We ran ωB97M-V/SMD//B3LYP-D4 on the wet-etch step hydrolysing the Si-H bond of SiH(GeH$_{3}$)$_{2}$-H (SiGe cluster model) with acid H$_{3}$O⁺ in water (explicit solvation by 3 extra waters, 1 molar etchant, direct channel, not via an adduct) (remark: this method missed its lab check; probably too high, as the hydronium must stay beside the bond) and found that its ΔE$_{elec}$ of the reactant complex vs. separated reactants is -24.1 kJ mol⁻¹, its ΔE(TS) from separated reactants, Si–O formation, Si–H cleavage, 3 H transfers is 80.8 kJ mol⁻¹ and its ΔE$_{elec}$ of the product complex vs. separated reactants is -46.5 kJ mol⁻¹. We ran ωB97M-V/SMD//B3LYP-D4 on Ga–P bond cleavage in Ga(OH)$_{2}$(H$_{2}$O)-PH$_{2}$ (a cluster model of GaP) by H$_{3}$PO$_{4}$ in aqueous solution (extra explicit waters: 6, etchant: 1 M, path: new group binds to the metal first) (remark: this method missed its lab check; includes the metal's uptake of water; the metal may hold too few waters) and found that its ΔE$_{elec}$ of the reactant complex vs. separated reactants is -93.9 kJ mol⁻¹, its TS1 electronic energy relative to the free reactants (Ga-O bond forms) is -76.2 kJ mol⁻¹, its ΔE$_{el}$(INT1, bond intact, new non-aqua ligand on the metal) vs. separated reactants is -118.5 kJ mol⁻¹, its E$_{el}$(TS2, H transfer) − E$_{el}$(separated reactants) is -42.9 kJ mol⁻¹, its electronic energy of the second reaction intermediate referenced to the free reactants (before bond cleavage, metal bearing a new non-water ligand) is -102.9 kJ mol⁻¹ and its E$_{elec}$(TS3, Ga–P cleavage) − ΣE_elec(isolated reactants) is -101.4 kJ mol⁻¹. When the oxidative attack of H$_{2}$O$_{2}$ on the Si–Si bond of the SiGeSn model cluster Si(SiH$_{3}$)(SnH$_{3}$)(OH)-SiH$_{3}$ in aqueous solution (extra explicit H2O: 3, etchant: 1 mol/L, reaction type: multistep oxidation) is calculated with ωB97M-V/SMD//B3LYP-D4 (remark: this method missed its lab check), the ΔE$_{elec}$ of the reactant complex vs. separated reactants is -40.9 kJ mol⁻¹, the electronic energy ΔE of transition state 1 (hydrogen transfer and Si–O bond formation) referenced to the free reactants is 13.2 kJ mol⁻¹, the E$_{el}$(adduct intermediate) − E$_{el}$(separated reactants) is 7.2 kJ mol⁻¹, the electronic energy of the second transition state relative to the separated reactants (Si-O forms, Si-Si breaks, O-O breaks and 2 H transfers) is 50.9 kJ/mol and the ΔE$_{elec}$ of the product complex vs. separated reactants is -561.5 kJ mol⁻¹. We ran ωB97M-V/SMD//B3LYP-D4 on the aqueous cleavage of the Si-Si bond of SiH2-SiH2 in the ring SiH2(SiH2)5 (a cluster model of amorphous silicon) by HF (3 extra explicit H2O, [etchant] = 1 M, associative pathway) (remark: this method missed its lab check) and found that its ΔE$_{elec}$ of the reactant complex vs. separated reactants is -20.1 kJ mol⁻¹, its electronic energy of the first saddle point (Si–F bond making with 2 H transfers) relative to the separated-reactant asymptote is 34.9 kJ mol⁻¹, its E$_{el}$(adduct intermediate) − E$_{el}$(separated reactants) is 26.5 kJ mol⁻¹, its ΔE(TS2) relative to separated reactants, Si-Si bond cleavage with H transfer is 61.5 kJ mol⁻¹ and its ΔE$_{elec}$ of the product complex vs. separated reactants is -90.7 kJ mol⁻¹. We ran ωB97M-V/SMD//B3LYP-D4 on the aqueous cleavage of the Si-O bond of Si(CH3)2-O in the ring Si(CH3)2O(SiH2O) (a cluster model of a low-k organosilicate) by water (helped by H3PO4) (3 further explicit waters, etchant at 1 mol/L, associative path) (remark: this method missed its lab check) and found that its ΔE$_{elec}$ of the reactant complex vs. separated reactants is -30.5 kJ mol⁻¹, its TS1 electronic energy relative to the free reactants (Si-O bond forms) is -21.4 kJ mol⁻¹, its E$_{el}$(adduct intermediate) − E$_{el}$(separated reactants) is -28.1 kJ mol⁻¹ and its electronic energy at the second saddle point (breaking Si···O bond, 2 transfers of H) with the separated reactants taken as zero is -16.6 kJ mol⁻¹. When Ge silicate Ge-O scission by H$_{2}$O$_{2}$(aq) (cluster model GeF$_{3}$-OSi(OH)$_{3}$, no O-O scission) (3 extra explicit H2O, [etchant] = 1 M, associative pathway) is calculated with ωB97M-V/SMD//B3LYP-D4 (remark: this method missed its lab check), the ΔE$_{elec}$ of the reactant complex vs. separated reactants is -48.6 kJ mol⁻¹, the electronic energy of the first intermediate (adduct) relative to the separated reactants is -101.0 kJ mol⁻¹, the electronic energy at the second saddle point (forming Ge···O bond) with the separated reactants taken as zero is -79.9 kJ mol⁻¹, the electronic energy of the second intermediate (adduct) relative to the isolated reactants is -108.5 kJ mol⁻¹, the relative electronic energy of TS3 (transfer of 2 H, separated reactants = 0) is -77.1 kJ mol⁻¹ and the third-intermediate (adduct) electronic energy relative to the reactants at infinite separation is -96.2 kJ mol⁻¹. We ran ωB97M-V/SMD//B3LYP-D4 on the aqueous oxidation of the Ge-Ge bond of GeH2-Ge on an edge of a ten-atom cage cut from germanium and capped with H, as on a (100) face (a cluster model of germanium) by H2O2 (3 further explicit waters, etchant at 1 mol/L, one-step oxidation) (remark: this method missed its lab check) and found that its ΔE$_{elec}$ of the reactant complex vs. separated reactants is -30.3 kJ mol⁻¹ and its ΔE$_{elec}$ of the product complex vs. separated reactants is -369.6 kJ mol⁻¹. We ran ωB97M-V/SMD//B3LYP-D4 on the wet-etch step in which aqueous OH⁻ cleaves the SiC or SiCO model cluster SiF$_{3}$-CH$_{2}$CH$_{2}$SiH$_{3}$ at the Si-C bond (3 extra explicit H2O, [etchant] = 1 M, associative pathway) (remark: this method missed its lab check) and found that its ΔE$_{elec}$ of the reactant complex vs. separated reactants is -23.6 kJ mol⁻¹, its E$_{el}$(adduct intermediate) − E$_{el}$(separated reactants) is -125.4 kJ mol⁻¹, its electronic energy of the second transition state relative to the separated reactants (Si-O forms, Si-C breaks and H transfer) is 18.5 kJ/mol and its ΔE$_{elec}$ of the product complex vs. separated reactants is -233.1 kJ mol⁻¹.